Simulation summary

surface reaction H₂* + I* → HI* + H* on the N/Ti-terminated TiN(100) surface
functional: optB88-vdW//rev-vdW-DF2
remark: the same calculation in rev-vdW-DF2 missed its lab check; no saddle, and the path may rise further; the top lies below the separated reactants or products
energy of the proposed path's top above the separately adsorbed reactants: 1.83 eV